Computed values

We ran PBEsol on lead iron tungsten oxide (Pb2FeWO6) [#225] and found that its electronic density of states near the Fermi level (within about 0.2 eV) is 0.224 states/eV per atom, its spin polarization P close to the Fermi level is -99.99 % and its highest spin moment of any atom is 3.605 μ_B.